Simulation summary

r²SCAN gives the Cl–vacancy complex in tantalum metal (Im-3m) (vacancies in equilibrium, under 1 bar each of HCl and H2, if no compound forms) (remark: not checked against measurements) a base-10 logarithm of the solid solubility of chlorine at 100 °C in atoms per matrix atom of -37.3, a base-10 logarithm of the solid solubility of chlorine at 400 °C in atoms per matrix atom of -22.5 and a base-10 logarithm of the solid solubility of chlorine at 800 °C in atoms per matrix atom of -15.5.

r²SCAN+rVV10 on rescaled r²SCAN geometries gives interstitial chlorine (Cl(i)) in copper dialuminide (I4/mcm) (under 1 bar of Cl2, if no compound forms) (remark: not checked against measurements) a base-10 logarithm of the solid solubility of chlorine at 100 °C in atoms per matrix atom of -20.1, a base-10 logarithm of the solid solubility of chlorine at 400 °C in atoms per matrix atom of -13.3 and a base-10 logarithm of the solid solubility of chlorine at 800 °C in atoms per matrix atom of -10.1.

r²SCAN+rVV10 on rescaled r²SCAN geometries predicts that interstitial chlorine (Cl(i)) in ruthenium aluminide (Pm-3m) (under 1 bar each of HCl and H2, if no compound forms) (remark: not checked against measurements) has a base-10 logarithm of the solid solubility of chlorine at 100 °C in atoms per matrix atom of -79.4, a base-10 logarithm of the solid solubility of chlorine at 400 °C in atoms per matrix atom of -46.4 and a base-10 logarithm of the solid solubility of chlorine at 800 °C in atoms per matrix atom of -31.0.

r²SCAN+rVV10 on rescaled r²SCAN geometries predicts that interstitial Cl in Ru2Al3 (I4/mmm) (under 1 bar each of HCl and H2, if no compound forms) (remark: not checked against measurements) has a base-10 logarithm of the solid solubility of chlorine at 100 °C in atoms per matrix atom of -74.2, a base-10 logarithm of the solid solubility of chlorine at 400 °C in atoms per matrix atom of -43.7 and a base-10 logarithm of the solid solubility of chlorine at 800 °C in atoms per matrix atom of -29.5.

PBEsol on rescaled r²SCAN geometries predicts that interstitial chlorine (Cl(i)) in palladium (Fm-3m) (under 1 bar each of HCl and H2, if no compound forms) (remark: not checked against measurements; run without spin, though r2SCAN would give the crystal moments) has a base-10 logarithm of the solid solubility of chlorine at 100 °C in atoms per matrix atom of -63.0, a base-10 logarithm of the solid solubility of chlorine at 400 °C in atoms per matrix atom of -37.3 and a base-10 logarithm of the solid solubility of chlorine at 800 °C in atoms per matrix atom of -25.3.

PBEsol on rescaled r²SCAN geometries predicts that interstitial chlorine (Cl(i)) in zirconium mononitride (Fm-3m) (Cl takes a site of N and pushes that atom out, under 1 bar of Cl2, if no compound forms) (remark: not checked against measurements; the small cell strains the interstitial, raising its energy) has a base-10 logarithm of the solid solubility of chlorine at 100 °C in atoms per matrix atom of -93.4, a base-10 logarithm of the solid solubility of chlorine at 400 °C in atoms per matrix atom of -53.7 and a base-10 logarithm of the solid solubility of chlorine at 800 °C in atoms per matrix atom of -35.3.